InB5N4P2 (Amm2) | r²SCAN+D3(BJ) | ρ_calc 3.141 g/cm^3 | mean nearest-neighbour (NN) spacing 1.583 Å | lattice parameter along the a axis 5.900 Å | b lattice parameter 2.804 Å | c 18.34 Å | avg. NN distance at the In site (2 neighbors) 1.992 Å